Formula & Case & Functional & Remark & Relative energy vs. the polar state [meV per 8-atom cell] \\
\hline
monolayer NbOCl2 (NbOI2 type) & at +2% strain along the metal-oxygen chain axis with the other axis held, in a form with the cell's two metals shifted opposite ways, on the polar form's lattice & r²SCAN & not checked against measurements & 18.25 \\
monolayer NbOBr2 (NbOI2 type) & polar mode amplitude set to zero at the polar-phase cell parameters, biaxial strain +2% & PBEsol & not checked against measurements & 118.23 \\